- CaAu2Si in #63: r²SCAN imaginary part of the interband dielectric function at 0.5 eV 86, imaginary part of the interband dielectric function at 0.75 eV 40, imaginary part of the interband dielectric function at 1 eV 21, imaginary part of the interband dielectric function at 1.25 eV 12, imaginary part of the interband dielectric function at 1.5 eV 11, imaginary part of the interband dielectric function at 2 eV 9.0
- Sc6CuSe2 in P-62m: r²SCAN imaginary part of the interband dielectric function at 0.5 eV 45, imaginary part of the interband dielectric function at 0.75 eV 31, imaginary part of the interband dielectric function at 1 eV 19, imaginary part of the interband dielectric function at 1.25 eV 27, imaginary part of the interband dielectric function at 1.5 eV 20, imaginary part of the interband dielectric function at 2 eV 16
- Mg4Cu2Ga5 in #10: r²SCAN imaginary part of the interband dielectric function at 0.5 eV 159, imaginary part of the interband dielectric function at 0.75 eV 72, imaginary part of the interband dielectric function at 1 eV 53, imaginary part of the interband dielectric function at 1.25 eV 53, imaginary part of the interband dielectric function at 1.5 eV 35, imaginary part of the interband dielectric function at 2 eV 24
- La6CoSn2 in Fm-3m: r²SCAN imaginary part of the interband dielectric function at 0.5 eV 70, imaginary part of the interband dielectric function at 0.75 eV 56, imaginary part of the interband dielectric function at 1 eV 29, imaginary part of the interband dielectric function at 1.25 eV 29, imaginary part of the interband dielectric function at 1.5 eV 21, imaginary part of the interband dielectric function at 2 eV 16